At the r2SCAN+U level, FeSn(BO3)2 (P-1) (T/K = 600) shows an ω at 50% κph accumulation (100 nm grains) of 106 cm⁻¹ and an ω at 90% κph accumulation (100 nm grains) of 276 cm⁻¹.